DFT results

HSE06 with spin–orbit coupling predicts that hole-type charge carriers in ZnVAsO6 in P-31c has a thermoelectric power at 900 K and a carrier density of 1e+18 cm⁻³ of 827 μV/K, a thermoelectric power at 900 K and a carrier density of 1e+19 cm⁻³ of 629 μV/K, a thermoelectric power at 900 K and a carrier density of 1e+20 cm⁻³ of 431 μV/K and a thermoelectric power at 900 K and a carrier density of 1e+21 cm⁻³ of 233 μV/K.
HSE06 with spin–orbit coupling gives CB electrons in TeO2 in P-1 a maximum PF/τ at 300 K of 13 ×10¹⁰ W/(m K² s), a maximum PF/τ at 600 K of 29 ×10¹⁰ W/(m K² s) and a maximum PF/τ at 900 K of 38 ×10¹⁰ W/(m K² s).
r²SCAN predicts that α-SrSiO3 in C2/c (at 600 K) has a frequency at 50% cumulative lattice thermal conductivity of 58 1/cm and a frequency at 90% cumulative lattice thermal conductivity of 210 1/cm.
r2SCAN+U predicts that MgGaMoO4 in Imma has a u_rms(Mg) along a at 298 K of 0.071 Å, a b-axis RMS displacement of Mg at 298 K of 0.068 Å, a u_rms,∥c(Mg, 298 K) of 0.070 Å, a u_rms(Ga) along a at 298 K of 0.061 Å, a b-axis RMS displacement of Ga at 298 K of 0.060 Å and a u_rms,∥c(Ga, 298 K) of 0.059 Å.
r²SCAN predicts that Mg2Si5N8 in Cc (at 300 K) has a median mean free path Λ of thermal energy carriers of 170 nm, a median speed of heat-carrying phonons of 5.6 km s⁻¹ and a median phonon lifetime (heat-carrying modes) of 20 ps.
r²SCAN gives strontium zirconium tin oxide (Sr2ZrSnO6) in Fm-3m (remark: has imaginary modes) a high-frequency dielectric constant ε∞ of 3.96, an optical index n of 1.99, a linear birefringence of 0.000, a reflectivity below the band gap of 0.109, an αel of 16.4 Å³ per formula unit and an ωLO,max of 782 1/cm.
r²SCAN gives Co2Al9 intermetallic in P2_1/c a F_vib including zero-point energy at 50 K of 47 meV per atom, a F_vib including zero-point energy at 100 K of 46 meV per atom, a F_vib including zero-point energy at 200 K of 35 meV per atom, a F_vib including zero-point energy at 298 K of 16 meV per atom, a F_vib including zero-point energy at 600 K of -85 meV per atom and a F_vib including zero-point energy at 1000 K of -276 meV per atom.
r²SCAN gives calcium vanadium nitride (Ca6VN5) in P6_3/mcm a F_vib including zero-point energy at 50 K of 55 meV per atom, a F_vib including zero-point energy at 100 K of 53 meV per atom, a F_vib including zero-point energy at 200 K of 42 meV per atom, a F_vib including zero-point energy at 298 K of 23 meV per atom, a F_vib including zero-point energy at 600 K of -75 meV per atom and a F_vib including zero-point energy at 1000 K of -262 meV per atom.